Computed values

Hg5S4Se [I-4] by DFT-r2SCAN => mean atomic volume 26.7 Å³/atom
BaCaSbH [P-6m2] by DFT (LDA) => mean atomic volume 26.5 Å³/atom
HfTaNbC2 [C2] by PET-OMAD-S (machine-learned potential) => mean atomic volume 13.5 Å³/atom
VW₂C₂N [Amm2] by SOGGA => mean atomic volume 9.7 Å³/atom